Simulation summary

Ag2 K1 S4 Sb1 (I-42m) by vdW-DF3-opt2 => formation energy -0.39 eV atom⁻¹